Computed values

According to PBE, ZnCdTe2 in R3m, No. 160 (biaxial ε∥ = +2.25%, (0001) plane) has a strain energy of 6.776 meV/atom and an avg. in-plane stress (+ = tension) of 1.527 GPa.

At the PBE level, Ti3VSi4 in Pmmm (+1.5% biaxial strain in the (010) plane) shows a strain energy of 4.685 meV/atom and an avg. in-plane stress (+ = tension) of 3.310 GPa.

At the PBEsol level, Cs2SeBr6 in Fm-3m (+0.5% biaxial strain in the (001) plane) shows a strain energy of 0.098 meV/atom and an avg. in-plane stress (+ = tension) of 0.091 GPa.

According to r2SCAN, InGa3Sb4 in P3m1, No. 156 (biaxial ε∥ = +3%, (0001) plane) has a strain energy of 17.63 meV/atom and an avg. in-plane stress (+ = tension) of 2.908 GPa.

According to PET-OMat-S (machine-learned potential), CuPt-ordered InGaSb2 in R3m, No. 160 (+2% uniaxial strain parallel to [11-20]) has a strain energy of 2.160 meV/atom and a uniaxial stress (tension positive) of 1.035 GPa.

According to PET-OMat-S (machine-learned potential), PtNiTe2 in P-3m1, No. 164 (-1.5% uniaxial strain parallel to [1-100]) has a strain energy of 1.016 meV/atom and a uniaxial stress (tension positive) of -1.101 GPa.

At the PET-MAD-S 1.6 (machine-learned potential) level, SnSi11 in C222, No. 21 (biaxial ε∥ = +1.5%, (001) plane) shows a strain energy of 3.933 meV/atom and an avg. in-plane stress (+ = tension) of 2.559 GPa.

According to SevenNet-0 (machine-learned potential), Ba2FeNbO6 in Amm2 (+1.6% biaxial strain in the (001) plane, other dimensions held) has a strain energy of 6.244 meV/atom and an avg. in-plane stress (+ = tension) of 4.255 GPa.